Computed values

Task: estimate the ωB97M-V//ωB97X-D3(BJ) result for the gas-phase ion-pair formation e⁻ + Al(nPr)Cl2 → Al(nPr)Cl⁺ + Cl⁻ + e⁻ (remark: not checked against measurements).
Answer: thermochemical threshold E_th(0 K) 8.01 eV